Calculated properties

Q: What does r2SCANh give for BaIn$_2$O$_4$ (Pna2$_1$)?
A: The optical permittivity ε$_{opt}$ is 3.54, the minimum optical phonon frequency at q = 0 is 43 cm^-1 and the ω$_{max}$(Γ) with LO–TO splitting is 666 cm^-1.

Q: What does r2SCAN+rVV10 give for cubic BAs (temperature: 300)?
A: The κ$_{ph}$ ∥ c (300 K, BTE, r2SCAN) is 1426.45 W/m·K.
Experimentally, it has a thermal conductivity of 1300 W/(m K) (zincblende, single crystal, 298 K, nearly defect-free).

Task: estimate the TASK result for ZnHfN$_2$ (Pna2$_1$).
Answer: TASK-calculated energy separation between the lowest direct gap and the fundamental gap 0.56 eV

Task: estimate the r²SCAN result for NaRuO$_2$(10-1) (C2/m).
Answer: workfunction 3.01 eV

Task: estimate the r²SCAN result for the (213) surface of Si2BP (I-42d) (remark: may be polar).
Answer: γ$_{surf}$ 1.85 J/m2

Task: estimate the r²SCAN result for BaLa$_5$In$_2$ (P4/mmm).
Answer: magnetization M 0.02 μ_B/atom

Task: estimate the r2SCAN+DMFT at 600 K with no U on the anions, paramagnetic, at long wavelengths result for NiO2 (Pnnm) (double counting: following, bands: r2scan, kelvin: 600, wavelength: 633).
Answer: DMFT refractive index n in the long-wavelength limit 1.99

Q: What does Boltzmann equation in PET-MAD, on a structure that the potential relaxed and DFT didn't give for BaPbLa$_2$Ga$_2$O$_8$ (P2$_1$) (temperature: 300)?
A: The average κ$_L$ at 300 K (MLIP, BTE) is 1.35 W/m·K, the lattice thermal conductivity (LTC) along the highest-LTC direction, MLFF-based BTE, 300 K is 1.53 W/m·K, the smallest eigenvalue of κ$_{lat}$ (ML potential, phonon BTE, T = 300 K) is 1.21 W/m·K, the highest-to-lowest directional ratio of lattice thermal conductivity κ$_l$ at 300 K obtained by solving the BTE with a machine learning potential (MLP) is 1.27, the MLIP-BTE average κ$_{lat}$ at 300 K with no isotope scattering is 1.35 W/m·K and the mean relative phonon linewidth at 300 K (BTE, machine-learning potential) is 3.81 %.